DFT results

| compound | space group | system | functional | result |
|---|---|---|---|---|
| Zr2PdSi2 | Immm | +2% uniaxial strain along [010] | DFT-PBEsol | DOS within ~0.2 eV of EF 0.621 states/eV per atom; total energy per atom referenced to zero strain 4.185 meV/atom; uniaxial stress (tension positive) 4.066 GPa |
| rhombohedral CoSc₂O | R3̄m | -3% axial strain along [0001] at fixed cross-section | HSEsol | DOS within ~0.2 eV of EF 0.415 states/eV per atom; average vF 4.951 10⁵ m/s; total energy per atom referenced to zero strain 10.43 meV/atom; uniaxial stress (tension positive) -8.581 GPa |